Within SevenNet-l3i5 (machine-learned potential), PNbS4 (space group I-4, tetragonal) (+2% equibiaxial strain in (001)) is found to have a minimum optical phonon frequency ω_min at the Γ point (imaginary modes negative) of 67.52 cm⁻¹.

Cd3Zn2S3Se2 (space group Cm, monoclinic) was studied in GGA-PBEsol, where its hole effective mass (harmonic mean over directions) equals 0.254 m_e.

Mn2CoO3 (space group P-3m1, trigonal) was studied in GGA-PBE, where its calculated bandgap energy equals 0.00 eV.

PbBi2ZrO6 (space group R32) (at 6 GPa) was studied in HSE, where its calculated lowest direct band-gap energy E_dir equals 1.562 eV.

Within GGA-PBEsol, Sr2TiTaO6 (space group P4/mmm, tetragonal) (+1.5% equibiaxial strain in (001)) is found to have a V/N of 12.8 Å³/atom.

Within PET-OMAD-S (machine-learned potential), WS3 (space group P6/mmm, hexagonal) is found to have a Voigt–Reuss–Hill shear modulus of 38.18 GPa, a modulus of elasticity (Hill average) of 98.11 GPa, a second-order elastic constant C11 of 151.4 GPa, a second-order elastic constant C12 of 37.53 GPa, a second-order elastic constant C13 of 25.33 GPa and a second-order elastic constant C33 of 209.4 GPa.

Within GGA-PBE, Sr3Co4Si4 (space group I-43m, cubic) is found to have a length of lattice vector a of 7.338 Å.

Within GGA-PBEsol, AuCuCd4Sn4 (space group C2, monoclinic) is found to have a V/N of 22.8 Å³/atom.